Simulation summary

According to PBEsol+D3(BJ), Bi2ZnBa2 in Ibam ((010) in-plane biaxial strain of +3%, no out-of-plane cell relaxation) has an E(ε) − E(0) of 17.85 meV per atom and an average of the two in-plane principal stresses (tension taken as positive) of 2.494 GPa.
According to MEAM (force field), Al2Ti in Cmmm (+2.4% [100] uniaxial strain, lateral dimensions fixed) has an E(ε) − E(0) of 5.348 meV per atom and a uniaxial tensile stress (negative in compression) of 4.249 GPa.
At the PBEsol level, In12CuAg2Au in Pmm2 ((100) in-plane biaxial strain of +1.6%, no out-of-plane cell relaxation) (remark: doubtful) shows an E(ε) − E(0) of 3.780 meV per atom.
According to rSCAN, Sn3Se2Te in P-3m1 (+1.5% biaxial strain in the (0001) plane) has an E(ε) − E(0) of 2.948 meV per atom and an average of the two in-plane principal stresses (tension taken as positive) of 1.096 GPa.
At the PBE level, Ga3In2Sb5 in R3m ((0001) in-plane biaxial strain of +2%, no out-of-plane cell relaxation) shows an E(ε) − E(0) of 7.203 meV per atom and an average of the two in-plane principal stresses (tension taken as positive) of 1.771 GPa.
At the rigid-ion Morse (force field) level, TiSi2O6 in C2 ([010] axis strained uniaxially by +0.8%) shows an E(ε) − E(0) of 0.165 meV per atom and a uniaxial tensile stress (negative in compression) of 0.464 GPa.
At the PET-OMAD-S (machine-learned potential) level, NbBSi2 in R3m (-1.5% biaxial strain in the (0001) plane) shows an E(ε) − E(0) of 2.789 meV per atom and an average of the two in-plane principal stresses (tension taken as positive) of -2.477 GPa.
At the PBEsol level, Ti4N4SO in Cm (+1.12% shear strain between [001] and [010]) shows an E(ε) − E(0) of 0.117 meV per atom and a shearing stress (τ) of 0.198 GPa.
At the PBEsol level, Sc2In3AlN6 in Pm (+2% uniaxial strain along [100]) shows an E(ε) − E(0) of 3.817 meV per atom and a uniaxial tensile stress (negative in compression) of 5.359 GPa.
At the r2SCAN level, AlIn3Sb2As2 in C2 (biaxial ε_∥ = +1.6%, (100) plane) shows an E(ε) − E(0) of 3.545 meV per atom and an average of the two in-plane principal stresses (tension taken as positive) of 1.171 GPa.
According to rigid-ion Morse (force field), LiNbO3-type magnesium metasilicate (+3% [0001] uniaxial strain, lateral dimensions fixed) has an E(ε) − E(0) of 7.028 meV per atom and a uniaxial tensile stress (negative in compression) of 7.699 GPa.
At the rigid-ion Morse (force field) level, rutile SnO2 in P42/mnm (+3% uniaxial strain along [001]) shows an E(ε) − E(0) of 11.17 meV per atom and a uniaxial tensile stress (negative in compression) of 9.872 GPa.
According to rigid-ion Morse (force field), Ca2TiSiO6 in Fm-3m (+2.4% uniaxial strain along [001]) has an E(ε) − E(0) of 2.775 meV per atom and a uniaxial tensile stress (negative in compression) of 3.490 GPa.
According to PBEsol, CuPt-ordered In2PAs in R3m (+2% biaxial strain in the (0001) plane, other dimensions held) has an E(ε) − E(0) of 8.415 meV per atom and an average of the two in-plane principal stresses (tension taken as positive) of 2.698 GPa.
According to PBEsol+D3(BJ), CsPbCl2Br in P4/mmm (+1.2% biaxial strain in the (100) plane) has an E(ε) − E(0) of 1.957 meV per atom and an average of the two in-plane principal stresses (tension taken as positive) of 0.764 GPa.
According to PET-OMat-S (machine-learned potential), AlGaSc2O6 in Cm ((100) in-plane biaxial strain of +3.6%, no out-of-plane cell relaxation) has an E(ε) − E(0) of 26.04 meV per atom and an average of the two in-plane principal stresses (tension taken as positive) of 9.445 GPa.
According to r2SCAN+rVV10, GeBiSb3Te7 in P3m1 ((0001) in-plane biaxial strain of +1.5%, no out-of-plane cell relaxation) has an E(ε) − E(0) of 4.174 meV per atom and an average of the two in-plane principal stresses (tension taken as positive) of 1.383 GPa.
According to MACE-MPA-0 (machine-learned potential), HfNbP2 in P-6m2 (+1.5% uniaxial strain along [1-100], other dimensions held) has an E(ε) − E(0) of 1.840 meV per atom and a uniaxial tensile stress (negative in compression) of 2.329 GPa.
At the EAM (force field) level, PtNiPdFe in P4/mmm ((001) in-plane biaxial strain of +2.4%, no out-of-plane cell relaxation) shows an E(ε) − E(0) of 17.64 meV per atom and an average of the two in-plane principal stresses (tension taken as positive) of 8.415 GPa.
At the MACE-MPA-0 (machine-learned potential) level, Heusler InNi2Mg (biaxial ε_∥ = -1.5%, (001) plane) shows an E(ε) − E(0) of 1.697 meV per atom and an average of the two in-plane principal stresses (tension taken as positive) of -1.170 GPa.
At the PET-MAD-S 1.6 (machine-learned potential) level, Nb2ZrHfO8 in P-4m2 ((001) in-plane biaxial strain of +2%, no out-of-plane cell relaxation) shows an E(ε) − E(0) of 16.19 meV per atom and an average of the two in-plane principal stresses (tension taken as positive) of 11.66 GPa.
According to LDA, SnGe3Te4 in C2/m ([100] axis strained uniaxially by -2.4%) has an E(ε) − E(0) of 3.291 meV per atom and a uniaxial tensile stress (negative in compression) of -1.638 GPa.
At the PET-MAD-S 1.6+D3(BJ) (machine-learned potential) level, 10H-ZnS in P63mc (+1.5% biaxial strain in the (0001) plane) shows an E(ε) − E(0) of 4.174 meV per atom and an average of the two in-plane principal stresses (tension taken as positive) of 2.273 GPa.
According to PBEsol, BaPbSn2O6 in Amm2 (-1.5% biaxial strain in the (100) plane) has an E(ε) − E(0) of 6.057 meV per atom and an average of the two in-plane principal stresses (tension taken as positive) of -4.798 GPa.